Simulation summary

r²SCAN+D3(BJ) predicts that Hf2S3Se (Fmm2) (at a pressure of 12 GPa) (remark: doubtful) has a lattice parameter b of 8.682 Å.
r²SCAN+D3(BJ) gives C18H10Te4 (P-1) (at a pressure of 1.5 GPa) (remark: doubtful: two programs disagree under rVV10) a lattice parameter b of 7.208 Å and a volumetric strain of -8.993 %.